Relaxed structures from a DFT study of these cases:
- a Ge dangling bond (backed by two Ge and one O) with B in place of the Ge near the interface of HfO2 on Ge(001)
- a Ge dangling bond (backed by two Ge and one O) near the interface of HfO2 on Ge(001)

They can include metastable forms and reference structures, such as a clean host or a free molecule. Learned potentials proposed many of the starting structures, and made any amorphous part.

A periodic cell (BGe87H3Hf37O86), relaxed in r2SCAN:
214
Lattice="11.3521 0 0 0 11.3521 0 -0.0988 -0.4446 27.7928" pbc="T T T"
Ge 0.306 2.424 0.472
Ge 8.176 5.544 0.524
Ge 5.831 7.91 0.486
Ge 2.571 0.009 0.588
Ge 5.093 3.195 0.617
Ge 3.276 4.956 0.631
B 10.787 8.996 0.778
Ge 8.793 11.189 0.776
Ge 9.933 7.14 1.54
Ge 7.045 9.72 1.736
Ge 1.158 9.753 1.815
Ge 4.154 1.342 1.906
Ge 1.43 4.074 1.933
Ge 4.168 6.858 1.921
Ge 6.925 4.08 1.999
Ge 10.092 1.364 2.096
Ge 11.275 5.645 3.095
Ge 2.714 8.396 3.193
Ge 8.512 8.38 3.222
Ge 5.641 11.22 3.18
Ge 8.473 2.737 3.34
Ge 2.763 2.661 3.432
Ge 5.63 5.578 3.432
Ge 0.036 11.198 3.476
Ge 1.347 6.964 4.639
Ge 4.199 9.818 4.628
Ge 7.058 1.252 4.68
Ge 9.914 4.24 4.66
Ge 7.088 7.028 4.738
Ge 9.856 9.798 4.745
Ge 4.199 4.128 4.778
Ge 1.415 1.287 4.881
Ge 5.667 2.705 6.12
Ge 11.305 2.79 6.14
Ge 2.775 5.59 6.107
Ge 8.508 5.618 6.144
Ge 11.318 8.38 6.106
Ge 5.636 8.451 6.107
Ge 8.469 11.248 6.139
Ge 2.871 11.216 6.192
Ge 9.881 1.349 7.545
Ge 7.079 4.161 7.526
Ge 4.199 7.016 7.517
Ge 1.39 9.793 7.538
Ge 4.285 1.32 7.591
Ge 1.399 4.198 7.563
Ge 9.927 7.014 7.588
Ge 7.065 9.856 7.559
Ge -0.021 -0.097 8.924
Ge 5.633 5.595 8.917
Ge 5.7 -0.084 9.008
Ge 2.847 2.782 8.958
Ge 8.506 2.795 8.979
Ge 0.003 5.609 8.997
Ge 2.798 8.408 8.982
Ge 8.522 8.48 8.98
Ge 1.407 1.333 10.303
Ge 7.062 7.037 10.301
Ge 7.116 1.369 10.401
Ge 4.234 4.226 10.416
Ge 9.969 4.185 10.407
Ge 4.237 9.841 10.357
Ge 1.375 7.038 10.458
Ge 9.951 9.893 10.455
Ge 2.832 -0.045 11.715
Ge 8.54 5.709 11.704
Ge 0.048 2.704 11.789
Ge 5.683 2.786 11.791
Ge 5.642 8.406 11.751
Ge 8.588 0.043 11.86
Ge 2.762 5.602 11.873
Ge 0.02 8.492 11.942
Ge 7.28 4.141 13.074
Ge 7.058 9.944 13.068
Ge 4.177 1.402 13.158
Ge 4.209 7.021 13.246
Ge 1.344 4.162 13.286
Ge 9.91 7.031 13.317
Ge 1.519 9.971 13.288
Ge 10.053 1.379 13.384
Ge 5.929 5.686 14.294
Ge 5.528 -0.123 14.445
Ge 9.099 3.331 14.535
Ge 10.815 5.114 14.496
Ge 8.226 8.409 14.532
Ge 3.218 8.817 14.623
Ge 2.648 2.583 14.689
O 6.796 7.271 14.707
Ge 0.322 0.145 14.832
O 4.384 10.089 15.264
O 1.501 1.393 15.512
H 6.324 0.548 15.577
H 11.264 5.366 15.923
O 5.91 5.23 16.01
O 3.548 2.878 16.145
O 8.619 3.076 16.216
O 2.58 8.501 16.198
O 10.975 10.784 16.24
O 3.081 5.689 16.349
O 8.06 8.867 16.252
O 8.504 6 16.659
Hf 6.61 7.157 16.853
O 0.021 7.975 17.05
O 5.021 8.177 17.177
Hf 7.492 4.223 17.44
Hf 1.904 6.95 17.402
O 4.38 0.615 17.475
O 8.104 0.555 17.534
O 5.769 3.09 17.548
O 2.14 10.729 17.512
Hf 4.001 4.436 17.562
Hf 4.062 9.877 17.661
Hf 2.455 1.386 17.79
O 0.315 5.677 17.791
Hf 0.349 9.794 17.942
Hf 6.268 1.204 18.1
O 2.21 3.401 18.141
Hf 9.887 6.745 18.139
Hf 8.161 9.882 18.14
O 6.182 10.358 18.291
O 5.842 5.701 18.355
O 7.655 7.773 18.515
O 0.515 1.232 18.616
Hf 9.754 1.559 18.598
O 9.95 10.858 18.697
O 2.057 8.429 18.812
O 8.015 2.738 18.941
O 10.461 3.509 18.896
O 8.325 5.292 18.943
O 2.841 5.729 18.893
O 9.977 8.575 19.036
Hf 0.873 4.387 19.276
O 4.057 9.982 19.666
O 2.868 1.17 19.825
O 4.266 3.752 19.941
Hf 6.809 6.507 19.929
O 5.835 1.006 20.009
O 10.368 6.032 20.03
O 0.65 10.25 19.997
O 7.947 10.214 20.195
Hf 9.122 4.1 20.428
O 6.01 8.223 20.544
O 10.059 1.505 20.638
Hf 0.975 0.936 20.74
Hf 2.475 9.141 20.729
Hf 9.885 9.875 20.703
Hf 5.896 10.298 20.741
O 1.187 2.949 20.783
Hf 3.419 5.435 20.86
Hf 4.438 2.09 21.008
O 1.32 5.474 21.006
O 7.914 5.536 21.31
O 3.359 7.387 21.301
O 5.392 5.802 21.449
O 9.412 8.275 21.834
O 10.488 4.338 21.917
Hf 10.898 6.586 21.939
O 8.108 3.106 21.985
O 0.769 8.3 21.951
O 1.937 10.85 22.024
O 4.166 9.583 22.071
O 10.705 10.953 22.256
O 5.346 0.369 22.372
Hf 5.13 7.796 22.408
O 3.134 1.776 22.499
O 8.062 0.356 22.585
O 5.325 3.169 22.646
Hf 0.988 3.916 22.595
O 3.029 4.433 22.591
Hf 9.463 1.666 22.697
Hf 6.8 4.537 22.701
O 6.708 9.286 22.749
O 0.293 1.939 23.148
Hf 3.568 -0.129 23.353
O 9.505 6.366 23.449
O 6.717 6.75 23.358
Hf 0.583 9.749 23.38
O 0.724 5.8 23.52
Hf 8.339 8.135 23.662
Hf 6.708 -0.208 23.953
Hf 3.748 3.244 24.049
O 2.438 9.664 24.184
O 4.52 7.455 24.315
O 9.472 3.327 24.434
O 10.333 8.912 24.381
O 1.675 3.628 24.635
O 7.251 4.647 24.635
O 9.61 0.842 24.688
O 4.89 10.447 24.73
O 2.904 1.352 24.907
O 8.027 9.846 24.919
O 4.695 4.714 25
O 0.398 -0.341 25.106
O 6.988 1.479 25.099
Hf 0.915 1.65 25.083
Hf 9.23 5.332 25.117
Hf 5.988 6.275 25.279
Hf 1.346 5.728 25.476
O 8.047 7.004 25.491
Hf 3.583 8.806 25.598
Hf 9.825 10.437 25.617
Hf 8.627 2.219 25.852
O 2.105 7.491 25.856
O 10.893 5.703 26.168
O 10.934 2.287 26.631
O 5.189 7.797 26.651
O 8.569 4.073 26.948
O 2.439 4.793 26.899
H 5.467 2.347 27.006
O 8.736 0.293 27.053
O 3.304 9.966 27.213
O 1.445 0.843 27.58
O 6.655 6.018 27.605
O 10.018 9.411 27.771

A periodic cell (BGe87H3Hf37O86, charge -2), relaxed in r2SCAN:
214
Lattice="11.3521 0 0 0 11.3521 0 -0.0988 -0.4446 27.7928" pbc="T T T"
Ge 0.404 2.406 0.517
Ge 8.569 0.264 0.576
Ge 8.215 5.576 0.588
Ge 5.855 7.987 0.554
Ge 5.076 3.237 0.706
Ge 3.277 5.04 0.654
Ge 2.59 11.242 0.683
B 0.494 7.812 1.047
Ge 10.008 7.103 1.655
Ge 7.088 9.885 1.688
Ge 1.142 9.597 1.853
Ge 4.149 1.324 1.958
Ge 1.467 4.092 1.959
Ge 4.183 6.906 1.97
Ge 10.039 1.428 2.056
Ge 6.941 4.11 2.056
Ge 11.294 5.582 3.189
Ge 8.495 8.435 3.167
Ge 5.652 11.212 3.221
Ge 2.762 8.406 3.288
Ge 8.509 2.78 3.388
Ge -0.001 11.21 3.379
Ge 2.776 2.673 3.462
Ge 5.644 5.611 3.469
Ge 7.079 1.259 4.695
Ge 1.381 6.938 4.686
Ge 7.093 7.097 4.748
Ge 4.22 9.84 4.706
Ge 9.864 9.808 4.712
Ge 4.222 4.127 4.803
Ge 9.913 4.24 4.765
Ge 1.358 1.284 4.856
Ge 5.681 2.699 6.14
Ge 11.315 8.379 6.096
Ge 8.478 11.226 6.143
Ge 11.306 2.775 6.197
Ge 2.787 5.559 6.156
Ge 8.492 5.659 6.174
Ge 5.636 8.453 6.17
Ge 2.839 11.24 6.198
Ge 7.077 4.166 7.541
Ge 1.382 9.788 7.541
Ge 4.275 1.321 7.604
Ge 9.873 1.32 7.568
Ge 1.394 4.183 7.616
Ge 4.2 7 7.551
Ge 9.931 7.028 7.614
Ge 7.078 9.854 7.598
Ge 11.319 -0.122 8.941
Ge 5.631 5.577 8.949
Ge 5.691 -0.091 9.03
Ge 2.845 2.761 8.996
Ge 8.498 2.779 8.985
Ge -0.014 5.604 9.035
Ge 2.775 8.382 8.986
Ge 8.527 8.471 9.024
Ge 1.39 1.303 10.321
Ge 7.072 7.003 10.331
Ge 4.223 9.799 10.349
Ge 7.119 1.359 10.427
Ge 4.237 4.201 10.447
Ge 9.947 4.153 10.431
Ge 1.363 7.031 10.491
Ge 9.96 9.877 10.494
Ge 2.797 -0.117 11.704
Ge 5.634 8.376 11.749
Ge 0.03 2.674 11.811
Ge 5.68 2.753 11.825
Ge 8.516 5.651 11.757
Ge 8.604 0.032 11.893
Ge 2.745 5.571 11.88
Ge 0.008 8.469 11.992
Ge 4.141 1.327 13.105
Ge 7.057 9.919 13.056
Ge 7.254 4.093 13.161
Ge 4.2 6.983 13.234
Ge 1.327 4.131 13.291
Ge 9.897 6.991 13.344
Ge 1.495 9.961 13.349
Ge 10.069 1.357 13.457
Ge 5.878 5.652 14.34
Ge 5.528 -0.143 14.413
Ge 10.82 5.086 14.531
Ge 8.195 8.367 14.52
Ge 2.688 2.566 14.618
Ge 9.108 3.303 14.608
Ge 3.215 8.764 14.604
O 6.785 7.218 14.731
Ge 0.362 0.154 14.955
O 4.446 10.005 15.241
H 6.308 0.592 15.516
O 1.595 1.401 15.587
O 3.893 3.076 15.732
H 11.269 5.325 15.96
O 5.87 5.26 16.072
O 3.08 5.615 16.182
O 2.682 8.424 16.212
O 8.032 8.813 16.233
O 8.709 3.048 16.31
O 11.026 10.774 16.381
O 8.512 5.942 16.712
Hf 6.675 7.138 16.895
O 0.178 7.782 16.91
Hf 4.128 4.365 17.34
O 4.996 7.985 17.31
O 4.353 0.676 17.426
Hf 1.978 6.791 17.355
O 2.22 10.615 17.408
O 8.239 0.536 17.54
O 5.884 3.029 17.456
Hf 4.179 9.794 17.52
Hf 7.585 4.208 17.551
O 6.188 10.355 17.764
Hf 2.444 1.2 17.879
O 2.342 3.242 17.855
O 0.362 5.591 17.94
Hf 0.509 9.558 17.909
Hf 6.278 1.124 18.003
Hf 9.953 6.79 18.124
Hf 8.243 9.893 18.116
O 6.019 5.594 18.418
O 9.954 8.834 18.412
O 0.459 1.25 18.64
O 7.712 7.745 18.565
Hf 9.725 1.558 18.669
O 2.999 5.579 18.731
O 2.023 8.247 18.814
O 10.469 3.517 18.942
O 7.994 2.703 19.029
Hf 1.014 4.093 19.14
O 8.511 5.255 19.053
O 9.742 -0.303 19.401
O 4.067 9.864 19.57
O 4.278 3.631 19.829
O 0.893 10.232 19.842
O 5.759 0.86 19.894
O 2.838 1.048 19.86
Hf 6.921 6.468 19.976
O 7.551 10.083 20.034
O 10.359 6.693 20.061
Hf 9.122 3.944 20.545
O 5.957 8.114 20.583
Hf 0.832 0.789 20.721
Hf 3.475 5.364 20.72
Hf 2.433 9.073 20.697
O 9.988 1.846 20.812
O 1.202 2.809 20.792
O 1.383 5.331 20.78
Hf 5.682 10.201 20.786
Hf 4.425 2.016 20.921
Hf 9.175 10.307 21.206
O 3.346 7.288 21.273
O 7.913 5.422 21.395
O 5.409 5.733 21.459
O 10.537 4.525 21.83
Hf 10.883 6.713 21.948
O 0.843 8.344 22.043
O 9.34 8.464 21.953
O 1.936 10.853 22.043
O 4.072 9.494 22.097
O 10.793 -0.192 22.197
O 8.102 3.072 22.191
O 5.355 0.289 22.327
O 8.177 0.188 22.409
O 3.099 4.342 22.438
Hf 5.079 7.682 22.41
O 3.198 1.73 22.509
O 5.365 3.105 22.47
Hf 1.064 3.975 22.505
O 6.673 9.255 22.733
Hf 6.719 4.524 22.782
Hf 9.527 1.808 22.899
O 0.217 2.159 23.277
Hf 3.557 -0.128 23.374
O 0.841 5.832 23.438
O 6.713 6.683 23.411
Hf 0.584 9.849 23.385
O 9.534 6.423 23.49
Hf 8.281 8.107 23.741
Hf 6.692 -0.192 23.932
Hf 3.861 3.167 23.953
O 4.567 7.489 24.359
O 10.305 9.03 24.375
O 2.351 9.837 24.352
O 9.457 3.288 24.52
O 1.857 3.687 24.549
O 8.885 0.882 24.712
O 4.841 4.748 24.696
O 4.928 10.415 24.697
O 6.379 1.685 24.757
O 7.29 4.497 24.76
O 0.158 -0.028 24.925
O 3.013 1.366 24.927
O 7.878 9.789 24.951
Hf 1.05 1.798 25.145
Hf 9.307 5.292 25.152
Hf 1.461 5.728 25.421
Hf 6.011 6.285 25.357
O 8.045 6.941 25.519
Hf 9.687 10.553 25.52
Hf 3.612 8.835 25.629
Hf 7.935 2.473 25.708
O 2.141 7.52 25.755
O 11.002 5.647 26.082
O -0.066 2.476 26.669
O 5.169 7.763 26.693
O 2.673 4.845 26.81
O 8.562 4.18 26.952
H 5.442 2.451 27.065
O 7.962 1.1 27.236
O 3.39 9.928 27.278
O 9.647 10.205 27.433
O 1.454 0.7 27.667
O 6.69 6.081 27.683

A periodic cell (BGe87H3Hf37O86, charge -1, net moment 1 μB), relaxed in r2SCAN:
214
Lattice="11.3521 0 0 0 11.3521 0 -0.0988 -0.4446 27.7928" pbc="T T T"
Ge 0.385 2.431 0.494
Ge 5.848 7.99 0.539
Ge 8.618 0.194 0.583
Ge 8.188 5.578 0.564
Ge 2.6 11.309 0.635
Ge 5.099 3.226 0.689
Ge 3.294 5.009 0.656
B 11.271 8.427 0.953
Ge 9.925 7.087 1.704
Ge 7.088 9.869 1.687
Ge 4.159 1.337 1.945
Ge 1.174 9.732 1.888
Ge 10.049 1.422 2.046
Ge 1.468 4.083 1.962
Ge 6.947 4.112 2.05
Ge 4.19 6.9 1.959
Ge 11.292 5.581 3.196
Ge 8.481 8.458 3.216
Ge 5.65 11.216 3.209
Ge 2.748 8.398 3.274
Ge 8.501 2.767 3.375
Ge 11.327 11.231 3.436
Ge 2.781 2.673 3.462
Ge 5.634 5.602 3.466
Ge 7.069 1.261 4.691
Ge 9.905 4.227 4.747
Ge 1.359 6.955 4.684
Ge 7.088 7.072 4.749
Ge 4.217 9.838 4.682
Ge 4.215 4.129 4.809
Ge 9.859 9.808 4.752
Ge 1.385 1.287 4.866
Ge 5.679 2.7 6.144
Ge 2.779 5.569 6.146
Ge 11.312 8.38 6.121
Ge 11.307 2.77 6.186
Ge 8.498 5.648 6.172
Ge 5.636 8.452 6.153
Ge 2.848 11.227 6.202
Ge 8.463 11.242 6.155
Ge 7.079 4.162 7.543
Ge 4.202 6.998 7.542
Ge 4.279 1.314 7.606
Ge 9.875 1.325 7.57
Ge 1.395 4.183 7.605
Ge 9.927 7.019 7.62
Ge 1.386 9.789 7.55
Ge 7.07 9.85 7.596
Ge -0.032 -0.121 8.944
Ge 5.631 5.575 8.945
Ge 5.692 -0.095 9.034
Ge 2.846 2.76 8.99
Ge 8.501 2.78 8.989
Ge -0.013 5.595 9.033
Ge 2.784 8.381 8.984
Ge 8.523 8.468 9.022
Ge 1.392 1.305 10.32
Ge 7.07 7.001 10.33
Ge 7.124 1.355 10.425
Ge 4.238 4.197 10.443
Ge 9.949 4.152 10.435
Ge 4.225 9.797 10.353
Ge 1.369 7.026 10.482
Ge 9.96 9.874 10.492
Ge 2.799 -0.116 11.702
Ge 0.033 2.674 11.811
Ge 5.682 2.75 11.819
Ge 8.518 5.653 11.754
Ge 5.635 8.373 11.752
Ge 8.609 0.029 11.892
Ge 2.748 5.567 11.879
Ge 0.013 8.465 11.986
Ge 4.145 1.325 13.102
Ge 7.06 9.917 13.053
Ge 7.256 4.092 13.151
Ge 4.202 6.978 13.236
Ge 1.33 4.13 13.292
Ge 9.9 6.991 13.343
Ge 1.499 9.959 13.345
Ge 10.076 1.353 13.454
Ge 5.884 5.648 14.335
Ge 5.532 -0.144 14.41
Ge 10.822 5.085 14.53
Ge 8.198 8.367 14.517
Ge 2.694 2.565 14.616
Ge 9.11 3.301 14.598
Ge 3.217 8.761 14.603
O 6.789 7.216 14.721
Ge 0.371 0.154 14.957
O 4.449 10.003 15.234
H 6.314 0.588 15.511
O 1.604 1.399 15.581
O 3.908 3.085 15.713
H 11.271 5.321 15.959
O 5.881 5.255 16.065
O 3.09 5.617 16.177
O 2.683 8.425 16.209
O 8.033 8.814 16.228
O 8.704 3.046 16.295
O 11.034 10.774 16.379
O 8.519 5.943 16.701
Hf 6.681 7.137 16.889
O 0.187 7.776 16.907
Hf 4.137 4.367 17.33
O 5 7.984 17.299
O 4.364 0.674 17.423
Hf 1.986 6.787 17.355
O 2.229 10.612 17.408
O 8.246 0.531 17.539
O 5.885 3.028 17.459
Hf 7.588 4.206 17.541
Hf 4.187 9.793 17.516
O 6.194 10.353 17.774
Hf 2.459 1.194 17.893
O 2.364 3.234 17.851
O 0.373 5.584 17.935
Hf 0.517 9.554 17.907
Hf 6.287 1.125 18.008
Hf 9.962 6.785 18.114
Hf 8.249 9.89 18.119
O 6.024 5.594 18.41
O 9.96 8.829 18.405
O 0.471 1.247 18.643
O 7.714 7.746 18.559
Hf 9.735 1.549 18.665
O 3.007 5.569 18.731
O 2.025 8.241 18.815
O 10.482 3.512 18.935
O 8.006 2.7 19.018
O 8.516 5.254 19.039
Hf 1.029 4.087 19.134
O 9.745 -0.31 19.403
O 4.067 9.86 19.566
O 0.9 10.229 19.841
O 5.766 0.86 19.899
O 2.853 1.046 19.872
O 4.29 3.627 19.858
Hf 6.926 6.47 19.968
O 7.554 10.079 20.04
O 10.363 6.685 20.054
Hf 9.136 3.947 20.526
O 5.963 8.115 20.585
Hf 0.84 0.786 20.722
Hf 3.48 5.358 20.724
Hf 2.436 9.067 20.696
O 10.002 1.84 20.804
O 1.209 2.806 20.795
O 1.391 5.32 20.778
Hf 5.679 10.201 20.775
Hf 4.439 2.013 20.942
Hf 9.176 10.302 21.21
O 3.353 7.285 21.272
O 7.937 5.435 21.382
O 5.423 5.728 21.454
O 10.54 4.521 21.831
Hf 10.872 6.714 21.944
O 0.841 8.339 22.042
O 9.341 8.46 21.962
O 1.938 10.848 22.046
O 4.08 9.493 22.094
O 10.796 -0.193 22.2
O 8.106 3.067 22.16
O 5.356 0.286 22.331
O 8.18 0.183 22.418
Hf 5.084 7.676 22.406
O 3.198 1.733 22.517
O 5.365 3.117 22.516
Hf 1.062 3.972 22.503
O 3.098 4.364 22.466
Hf 6.753 4.521 22.761
O 6.68 9.239 22.754
Hf 9.537 1.803 22.881
O 0.223 2.146 23.283
Hf 3.555 -0.129 23.372
O 0.828 5.835 23.434
O 6.705 6.67 23.418
Hf 0.582 9.845 23.381
O 9.525 6.423 23.493
Hf 8.279 8.107 23.756
Hf 6.689 -0.216 23.933
Hf 3.845 3.181 23.973
O 2.354 9.818 24.343
O 4.548 7.471 24.355
O 10.299 9.034 24.382
O 9.451 3.305 24.496
O 1.837 3.688 24.565
O 8.972 0.884 24.709
O 7.275 4.494 24.748
O 4.923 10.41 24.698
O 6.44 1.648 24.782
O 4.779 4.727 24.837
O 3.007 1.37 24.933
O 0.183 -0.055 24.953
O 7.89 9.797 24.973
Hf 9.298 5.299 25.148
Hf 1.041 1.788 25.153
Hf 1.442 5.725 25.407
Hf 5.991 6.267 25.352
O 8.039 6.935 25.532
Hf 9.706 10.54 25.55
Hf 3.602 8.824 25.619
Hf 7.993 2.441 25.705
O 2.142 7.504 25.797
O 10.991 5.657 26.094
O 11.22 2.475 26.656
O 5.175 7.779 26.685
O 2.564 4.853 26.873
O 8.56 4.165 26.956
H 5.455 2.429 27.052
O 8.054 1.006 27.205
O 3.382 9.927 27.278
O 9.702 10.1 27.475
O 1.477 0.772 27.617
O 6.658 6.066 27.679

A periodic cell (BGe87H3Hf37O86), relaxed in r2SCAN:
214
Lattice="11.3521 0 0 0 11.3521 0 -0.0988 -0.4446 27.7928" pbc="T T T"
Ge 0.284 2.438 0.486
Ge 8.165 5.561 0.54
Ge 5.814 7.916 0.514
Ge 2.565 0.034 0.593
Ge 5.087 3.209 0.63
Ge 3.266 4.971 0.622
B 10.772 9.032 0.777
Ge 8.756 11.225 0.789
Ge 9.917 7.168 1.543
Ge 7.028 9.729 1.75
Ge 1.147 9.77 1.816
Ge 4.145 1.356 1.915
Ge 1.416 4.092 1.929
Ge 4.15 6.859 1.94
Ge 6.916 4.09 2.016
Ge 10.079 1.371 2.114
Ge 11.257 5.657 3.096
Ge 2.695 8.402 3.201
Ge 8.496 8.388 3.233
Ge 5.622 11.224 3.192
Ge 2.745 2.672 3.432
Ge 8.458 2.742 3.358
Ge 5.612 5.578 3.45
Ge 0.02 11.199 3.49
Ge 1.33 6.963 4.647
Ge 4.184 9.816 4.638
Ge 7.042 1.248 4.692
Ge 9.904 4.245 4.669
Ge 7.074 7.028 4.75
Ge 4.181 4.121 4.79
Ge 9.842 9.794 4.758
Ge 1.405 1.292 4.887
Ge 5.647 2.695 6.131
Ge 2.753 5.578 6.116
Ge 5.62 8.445 6.12
Ge 11.3 8.37 6.117
Ge 11.29 2.787 6.15
Ge 8.493 5.613 6.155
Ge 2.857 11.213 6.2
Ge 8.447 11.237 6.151
Ge 9.864 1.337 7.546
Ge 7.062 4.149 7.53
Ge 4.184 6.996 7.519
Ge 1.375 9.784 7.54
Ge 4.273 1.305 7.609
Ge 1.381 4.188 7.584
Ge 9.913 7.002 7.606
Ge 7.049 9.841 7.58
Ge 11.31 -0.113 8.923
Ge 5.617 5.575 8.925
Ge 5.686 -0.101 9.033
Ge 2.829 2.761 8.974
Ge 8.488 2.777 8.979
Ge -0.022 5.591 9.025
Ge 2.776 8.382 8.973
Ge 8.508 8.461 9.002
Ge 1.379 1.307 10.31
Ge 7.053 7.002 10.316
Ge 7.119 1.352 10.42
Ge 4.226 4.2 10.426
Ge 9.937 4.153 10.425
Ge 4.212 9.797 10.351
Ge 1.361 7.027 10.473
Ge 9.948 9.877 10.47
Ge 2.787 -0.109 11.699
Ge 8.507 5.66 11.739
Ge 5.625 8.374 11.747
Ge 0.021 2.675 11.802
Ge 5.672 2.754 11.805
Ge 8.605 0.029 11.884
Ge 2.742 5.571 11.87
Ge 0.004 8.473 11.973
Ge 7.053 9.92 13.044
Ge 4.137 1.335 13.096
Ge 7.247 4.099 13.134
Ge 4.192 6.982 13.235
Ge 1.321 4.132 13.279
Ge 9.888 7 13.33
Ge 1.486 9.967 13.345
Ge 10.07 1.357 13.451
Ge 5.884 5.657 14.329
Ge 5.528 -0.135 14.399
Ge 10.813 5.093 14.514
Ge 8.193 8.379 14.516
Ge 2.689 2.577 14.615
Ge 9.098 3.31 14.583
Ge 3.209 8.77 14.603
O 6.781 7.23 14.716
Ge 0.367 0.169 14.966
O 4.441 10.017 15.226
H 6.311 0.591 15.504
O 1.602 1.414 15.585
O 3.897 3.117 15.71
H 11.264 5.335 15.942
O 5.888 5.259 16.058
O 3.091 5.652 16.193
O 2.674 8.447 16.211
O 8.03 8.831 16.228
O 8.685 3.062 16.28
O 11.027 10.807 16.398
O 8.514 5.964 16.693
Hf 6.671 7.155 16.882
O 0.177 7.802 16.912
Hf 4.128 4.397 17.329
O 4.995 8.008 17.289
O 4.369 0.689 17.425
Hf 1.972 6.815 17.365
O 2.225 10.632 17.422
O 8.244 0.544 17.542
O 5.866 3.044 17.481
Hf 7.569 4.22 17.523
Hf 4.184 9.818 17.502
O 6.193 10.37 17.806
Hf 2.467 1.211 17.914
O 2.377 3.251 17.874
O 0.364 5.602 17.931
Hf 0.501 9.582 17.922
Hf 6.29 1.144 18.024
Hf 9.948 6.792 18.104
Hf 8.246 9.902 18.13
O 5.992 5.617 18.401
O 9.954 8.826 18.433
O 7.696 7.765 18.558
O 0.484 1.271 18.662
Hf 9.746 1.559 18.657
O 2.977 5.574 18.759
O 2.01 8.259 18.825
O 10.483 3.53 18.942
O 8.014 2.71 19.012
O 8.48 5.266 19.019
Hf 1.03 4.116 19.141
O 9.751 -0.305 19.391
O 4.066 9.88 19.556
O 0.909 10.261 19.849
O 5.761 0.89 19.919
O 2.872 1.072 19.895
O 4.298 3.663 19.946
Hf 6.902 6.488 19.96
O 10.326 6.636 20.055
O 7.56 10.117 20.062
Hf 9.122 3.982 20.504
O 5.977 8.151 20.6
Hf 0.864 0.812 20.745
Hf 2.447 9.097 20.686
O 10.019 1.831 20.8
O 1.219 2.842 20.803
O 1.35 5.358 20.813
Hf 3.45 5.387 20.755
Hf 5.673 10.239 20.76
Hf 4.446 2.037 20.993
Hf 9.19 10.335 21.219
O 3.359 7.319 21.272
O 7.931 5.468 21.366
O 5.406 5.749 21.471
O 10.512 4.494 21.866
Hf 10.884 6.709 21.924
O 0.852 8.325 22.014
O 9.375 8.5 21.967
O 1.955 10.854 22.048
O 8.083 3.085 22.121
O 4.116 9.535 22.083
O 10.825 -0.212 22.202
O 5.368 0.329 22.367
Hf 5.086 7.709 22.406
O 8.213 0.217 22.48
O 3.175 1.758 22.539
Hf 1.023 3.97 22.523
O 3.056 4.418 22.523
O 5.345 3.12 22.641
Hf 9.536 1.816 22.829
Hf 6.758 4.54 22.751
O 6.714 9.278 22.792
O 0.254 2.082 23.26
Hf 3.558 -0.113 23.377
O 6.703 6.744 23.401
Hf 0.599 9.809 23.362
O 0.798 5.846 23.461
O 9.517 6.442 23.474
Hf 8.303 8.146 23.751
Hf 6.686 -0.244 23.961
Hf 3.764 3.246 24.01
O 4.509 7.471 24.346
O 2.412 9.732 24.257
O 10.346 8.995 24.413
O 9.468 3.339 24.465
O 1.733 3.681 24.608
O 9.502 0.845 24.692
O 7.27 4.653 24.688
O 4.925 10.465 24.736
O 2.948 1.379 24.942
O 4.729 4.735 24.932
O 6.96 1.505 25.009
O 8.014 9.869 24.976
O 0.368 -0.228 25.083
Hf 0.976 1.729 25.147
Hf 9.237 5.359 25.121
Hf 5.979 6.279 25.318
Hf 1.374 5.74 25.427
O 8.053 7.011 25.546
Hf 3.564 8.803 25.627
Hf 9.84 10.483 25.652
Hf 8.553 2.244 25.867
O 2.097 7.51 25.879
O 10.926 5.683 26.13
O 10.922 2.309 26.64
O 5.175 7.808 26.678
O 2.477 4.818 26.869
H 5.465 2.363 27.018
O 8.571 4.086 26.97
O 8.685 0.351 27.072
O 3.31 9.991 27.225
O 1.443 0.876 27.576
O 6.628 6.017 27.621
O 10.008 9.456 27.771
